Computed values

Calculations on cubic Zr3NbO8 (space group P-43m, No. 215) with PBEsol (remark: without LO-TO splitting) yield a highest Γ-point phonon frequency of 650 cm⁻¹.